DFT results

formula & space group & system & method & result & lab value \\
\hline
ordered SrMnSb$_{0.5}$As$_{1.5}$ & Imm2, No. 44 & - & r²SCAN+rVV10 & ρ$_{calc}$ 5.44 g/cc; formation energy ΔE$_{cp}$ relative to the most competing phases -17 meV/atom; cohesive energy 3.77 eV/atom & - \\
Br4 Cu1 Ga1 & P$\bar{4}$2c, No. 112 & - & PBE & volume per atom 32.1 Å³ per atom & - \\
tetragonal CsAuBr3 perovskite & I4/mmm, tetragonal & - & r2SCAN & B$_{0}$ 15 GPa & - \\
cesium metaphosphate & C222$_{1}$, No. 20 & - & r2SCAN & magnetic moment 0.00 Bohr magnetons per atom & - \\
Al2 O7 Si2 & P$\bar{3}$1m, No. 162 & compare: mixture & BEEF-vdW & E$_{f}$ (BEEF-vdW) -2.864 eV/atom; BEEF-vdW ensemble standard deviation of the formation energy 0.289 eV/atom; uncertainty in the energy above the competing-phase mixture 9 meV/atom; fraction of the ensemble in which it is lower in energy than the mixture of competing phases 0.0 % & Al2 O7 Si2 (metakaolinite): formation enthalpy -3341 kJ/mol, or -3.1481 eV/atom (298 K) \\
Na3GaGeO5 & P212121 & - & r²SCANh & magnetic moment 0.00 Bohr magnetons per atom & - \\
Cl$_{2}$·H$_{2}$O & P2$_{1}$, No. 4 & - & r²SCAN+D4 & E$_{f}$ -0.68 eV/atom & - \\
Al3 Pa1 & R$\bar{3}$m, No. 166 & - & r2SCAN & magnetic moment 0.00 Bohr magnetons per atom & - \\